We ran DFT-PBEsol on Co2Ta (No. 65) and found that its density of states within about 0.2 eV of the Fermi energy is 0.544 states/eV per atom.

We ran HSE12s on Co2Ti5 (No. 15) (under uniaxial strain of +2% in the [010] direction, other dimensions fixed) (remark: doubtful: the average over energy may be far from the value at the Fermi level itself, and can even change the other way) and found that its density of states within about 0.4 eV of the Fermi energy is 0.470 states/eV per atom.

We ran DFT (r2SCAN) on LuNaTe2 (No. 156) (P3m1 ordering, 38% unlike pairs) and found that its E_f is -1.3 eV atom⁻¹.

When PtRu3 (No. 44) (cell parameters taken from Ru3Ni) is calculated with SevenNet-0 (machine-learned potential), the Hill shear modulus is 52.71 GPa, the VRH Young's modulus is 152.0 GPa, the νH is 0.442, the polycrystalline longitudinal sound velocity is 5.706 km s⁻¹, the transverse wave speed cT in a polycrystalline solid is 1.837 km s⁻¹ and the Debye characteristic temperature from elastic data is 263.2 K.

When MgSc2CSn (No. 123) is calculated with DFT-PBEsol, the density of states within about 0.2 eV of the Fermi energy is 0.150 states/eV per atom, the Hill shear modulus is 82.06 GPa, the VRH Young's modulus is 192.6 GPa, the elastic modulus C11 is 226.3 GPa, the elastic modulus C12 is 36.04 GPa and the elastic modulus C13 is 44.21 GPa.

When LaAlWO6 (P312) is calculated with hybrid DFT (HSE06), the computed min. direct gap is 4.614 eV.

When W3MoNb12 (No. 139) is calculated with DFT (r2SCAN), the computed Eg is 0.0 eV.

We ran SevenNet-0 (machine-learned potential) on Gd3ZnO (No. 166) and found that its atomic volume is 22 Å³ per atom.